Computed values

alpha-Al₂O₃, Zr–H defect pair (Zr(Al)–Hᵢ), charge +1, spin 1/2, about C1 symmetry, nucleus: Al with 6 O at 1.83 to 2.04 Å, 3.36 Å from the atom with the most spin / HSE06 (remark: this charge is never the stable one) / quadrupole coupling constant CQ(²⁷Al) 3.47 MHz / η 0.39 / spin density integrated over the atom's Voronoi cell 0.005 electrons / site-projected net spin of s character (PAW sphere) 0.001 electrons / p contribution to the site's PAW-sphere spin magnetisation 0.002 electrons / d-projected spin magnetization within the atom's PAW sphere 0.001 electrons
GaN, Al–B defect pair (Al(Ga)–B(Ga)), charge +1, spin 1/2, about Cs symmetry, nucleus: Al with 4 N at 1.88 to 1.89 Å, part of the defect, 1.89 Å from the atom with the most spin / DD-PBE0 on HSE06 geometries / quadrupole coupling constant CQ(²⁷Al) 4.14 MHz / spin density integrated over the atom's Voronoi cell 0.000 electrons